At the HSEsol level, a two-dimensional (2D) nanosheet of Hf2ZrS4Se2 [C2] (1-layer slab) shows a calculated band gap of 1.66 eV.
According to r²SCAN, BeCdGe2As4 [I-4] has a calculated band gap of 0.63 eV.